DFT results

At the DFT (PBEsol) level, CdGaSe₂Br [P2/m] shows an E_f of -0.4 eV per atom.
According to GFN1-xTB (tight binding), ordered Si₀.₅Sn₀.₅ [P-3m1] has an elastic stiffness c44 of 11.00 GPa.
According to CHGNet 0.3.0 (machine-learned potential), rock-salt YAs (uniaxial strain ε = -1.5% along [001]) (remark: without LO-TO splitting) has a highest-frequency Γ mode without LO–TO splitting of 134 cm^-1.
At the DFT (PBEsol) level, PdNiGeSi [Pmn2₁] (-3% biaxial strain parallel to (001)) shows a density of states within about 0.2 eV of the Fermi energy of 0.308 states/eV per atom, a strain energy E_s of 20.02 meV per atom and an average in-plane normal stress (+ tensile, − compressive) of -7.558 GPa.
According to DFT (PBE), ScInAlN₃ [Imm2] (uniaxial strain ε = -0.5% along [100]) has a lattice constant a of 3.111 angstrom, a b-axis length of 4.539 angstrom, a unit-cell parameter c of 9.402 angstrom, a ρ_calc of 5.722 g/cm^3, a mean nearest-neighbour distance of 2.135 angstrom and a minimum first-shell coordination distance d_min of Sc of 2.150 angstrom.
At the HSE06@PBE level, BaSrHfSnO₆ [Pmmm] (under uniaxial strain of +1.6% in the [010] direction, other dimensions fixed) shows a calculated direct gap E_g,dir of 5.164 eV.
At the DFT (PBEsol) level, BaAl₄ [I4/mmm] (-3% biaxial strain parallel to (100)) shows a calculated E_gap of 0.0 eV.
According to DFT (PBEsol), HfTi₂VO₈ [P-4m2] (+3.6% biaxial strain parallel to (001)) has a density of states within about 0.4 eV of the Fermi energy of 0.291 states/eV per atom, a spin polarization near E_F of 76.85 %, a max. atomic spin moment m_s of 0.842 Bohr magnetons and an average in-plane normal stress (+ tensile, − compressive) of 10.34 GPa.